1. ZrTiO₄ (Cmmm), +1% isotropic strain within the (001) plane: r²SCAN hole mass (harmonic mean over directions) 2.238 m_e
2. Ba₂PbSnO₆ (Fm3̄m): mBJ (remark: doubtful) hole mass (harmonic mean over directions) 1.395 m_e
3. In6Se5S, sheet: r²SCAN (remark: doubtful) hole mass (harmonic mean over directions) 6.219 m_e
4. Sc₂BaSnO₆ (R3): PBE (remark: doubtful) hole mass (harmonic mean over directions) 2.357 m_e
5. ZnAl2O4 spinel (Fd-3m): revPBE (remark: doubtful) hole mass (harmonic mean over directions) 0.887 m_e
6. corundum-type In₂O₃ (R3̄c), under +1.5% shear between [11̄00] and [0001]: PBEsol (remark: doubtful) hole mass (harmonic mean over directions) 1.573 m_e
7. HfGeSi₂O₈ (P3m1): r²SCAN hole mass (harmonic mean over directions) 1.757 m_e
8. low-temperature Li₃AsO₄, +1.5% isotropic strain within the (001) plane: PBE (remark: doubtful) hole mass (harmonic mean over directions) 3.008 m_e
9. TiO₂ (P4₂/nmc), under 8 GPa pressure: BLYP (remark: doubtful) hole mass (harmonic mean over directions) 1.192 m_e [experiment: TiO2 (anatase, I41/amd) at ambient pressure: hole mass = 0.8 m_e]
10. ZrWO₅ (I4mm): LDA+U (remark: doubtful) hole mass (harmonic mean over directions) 1.577 m_e
11. InGa₄As₅ (R3m): LAK hole mass (harmonic mean over directions) 0.204 m_e
12. ZrSi₄C₅ (R3m): PBE (remark: doubtful) hole mass (harmonic mean over directions) 0.803 m_e
13. NaCu3O2 (R-3m): WC hole mass (harmonic mean over directions) 0.823 m_e
14. BaSrHfTiO₆ (F4̄3m): r²SCAN (remark: doubtful) hole mass (harmonic mean over directions) 1.240 m_e
15. InGa₃Al₄N₈ (Cm): PBEsol hole mass (harmonic mean over directions) 0.771 m_e
16. PbCdSSe (R3m), (0001)-plane biaxial strain: +3%, cell clamped out of plane: vdW-DF-C09 hole mass (harmonic mean over directions) 0.549 m_e, energy relative to the unstrained cell 17.63 meV/atom, mean in-plane stress, positive in tension 3.581 GPa
17. InB₂AlP₄ (Amm2), -1% uniaxial strain parallel to [001]: PBE hole mass (harmonic mean over directions) 0.279 m_e, energy relative to the unstrained cell 0.972 meV/atom, uniaxial stress, positive in tension -1.759 GPa
18. Pb₂ZrHfO₆ (I4mm): PBEsol hole mass (harmonic mean over directions) 0.558 m_e
19. fluorite CdF₂: r²SCAN hole mass (harmonic mean over directions) 2.710 m_e
20. CsCu₂I₃ (Cmcm), +0.75% isotropic strain within the (010) plane: PBEsol hole mass (harmonic mean over directions) 1.097 m_e, energy relative to the unstrained cell 0.323 meV/atom, mean in-plane stress, positive in tension 0.214 GPa
21. BaSnHf₂O₆ (P4/mmm): MS2 (remark: doubtful) hole mass (harmonic mean over directions) 0.840 m_e
22. Sc₃Al₂N₅ (R3̄m), under +4.5% shear between [11̄00] and [0001]: PBEsol (remark: doubtful: the gap is so narrow that the bands may be inverted) hole mass (harmonic mean over directions) 0.446 m_e
23. Pb₂Sn₂SeSTe₂ (Pm), +0.5% isotropic strain within the (001) plane: PBE (remark: doubtful: the gap is so narrow that the bands may be inverted) hole mass (harmonic mean over directions) 0.109 m_e
24. InScZnO₄ (R3m): RPBE hole mass (harmonic mean over directions) 2.054 m_e